First-principles data

formula	symmetry	method	result
C8H7IO	Cc	r2SCAN+rVV10	I NQCC (absolute value) 1840 MHz; highest ν_NQR(I) 550 MHz
Rh₂CoMgC	P4/mmm	r²SCAN	Co NQCC (absolute value) 64.7 MHz; highest ν_NQR(Co) 13.7 MHz; EFG Vzz (Rh) 2.01 ×10²¹ V/m²; EFG asymmetry parameter η at the Rh site 0.23; EFG Vzz (C) -0.46 ×10²¹ V/m²; EFG asymmetry parameter η at the C site 0.16
Al₂BaSe₄	Cccm	r2SCAN+rVV10	Al NQCC (absolute value) 2.66 MHz; highest ν_NQR(Al) 0.790 MHz
AgLa₂LiO₂S₂	P-4m2	r²SCAN	S NQCC (absolute value) 5.67 MHz; highest ν_NQR(S) 3.08 MHz
ThCrB4	Pbam	r²SCAN	Cr NQCC (absolute value) 16.7 MHz; highest ν_NQR(Cr) 8.45 MHz
Hf₄C₂SeS	P-6m2	r²SCAN	S NQCC (absolute value) 4.65 MHz; highest ν_NQR(S) 2.33 MHz
RhCuCaF₆	P4₂nm	r²SCAN	Cu NQCC (absolute value) 5.45 MHz; highest ν_NQR(Cu) 3.05 MHz; EFG Vzz (Rh) 3.42 ×10²¹ V/m²; EFG asymmetry parameter η at the Rh site 0.06
Ni2MnO2(BO3)	Pbam	r2SCAN+U	B NQCC (absolute value) 2.70 MHz; highest ν_NQR(B) 1.35 MHz
NiIrCl6	P-31c	r2SCAN+U+rVV10	Cl NQCC (absolute value) 34.2 MHz; highest ν_NQR(Cl) 18.8 MHz
GaZrFe₂	Pmma	r²SCAN	Ga NQCC (absolute value) 26.9 MHz; highest ν_NQR(Ga) 14.1 MHz
Na2CaP4O12	P4/nbm	r²SCAN	Ca NQCC (absolute value) 0.515 MHz; highest ν_NQR(Ca) 0.110 MHz; EFG Vzz (P) -8.22 ×10²¹ V/m²; EFG asymmetry parameter η at the P site 0.60
CuZnO₅As	Pnnm	r²SCAN	Zn NQCC (absolute value) 12.2 MHz; highest ν_NQR(Zn) 3.43 MHz; EFG Vzz (As) 11.5 ×10²¹ V/m²; EFG asymmetry parameter η at the As site 0.30; As NQCC (absolute value) 86.1 MHz; highest ν_NQR(As) 43.7 MHz